Calculated properties

ZnAuLa2SiGe (#187), 1 + 1 superlattice by DFT (r2SCAN) -> V/N 23.4 Å³ per atom
ordered In0.25Al0.5Ga0.25P0.5Sb0.5 (#1) by MN15 -> theoretical band gap 2.82 eV
Ag3Mg3Pt2 (#166), 1 + 1 superlattice by hybrid DFT (HSE06) -> electronic density of states near the Fermi level (within about 0.4 eV) 0.305 states/eV per atom
MnIr2Co (P4/mmm) by DFT (PBEsol) -> incompressibility 300 GPa